{"formula": "Ba2SrO3", "sg": "#71", "case": "Ba-site K", "xc": "r2SCAN with HSE06 band edges", "remark": "further charges may be stable", "emission width at 300 K (electron capture at charge 0) [eV]": 0.51}
{"formula": "InAl3Sb4(100) slab", "sg": "#215", "case": "terminated by half a layer of InAl, with 2 Sb beneath, from the bulk band edges", "xc": "DFT-HSE06", "ionization energy [eV]": 5.09}
{"formula": "marcasite-type ruthenium diphosphide(110) slab", "case": "P-terminated, with P and 2 Ru beneath, from the bulk band edges", "xc": "DFT-r2SCAN", "electron affinity [eV]": 5.05}
{"formula": "Sc5Ag4In(001) slab", "sg": "#123", "case": "Sc-terminated, with Ag, Sc, Ag, Sc and Ag beneath", "xc": "DFT-r2SCAN", "work function [eV]": 3.35}